Al(N(CH3)2)Br2 adsorbed on Al-terminated Al3Ta(110) by rev-vdW-DF2 -> shortest bond from adsorbate Al to surface Ta 2.76 Å, shortest bond from adsorbate Al to surface Al 2.81 Å, shortest bond from adsorbate Br to surface Al 2.58 Å, shortest bond from adsorbate N to surface Al 2.02 Å, longest Al-Br bond length within the adsorbate 2.54 Å, Al-N bond length within the adsorbate 1.99 Å